Calculations on Ga2PAs (Cm) (-3% biaxial strain in the (100) plane) with PBEsol yield an orientationally averaged effective hole mass (harmonic average) of 0.173 m0, a strain energy of 21.28 meV/atom and a ⟨σ∥⟩ (tension positive) of -5.327 GPa.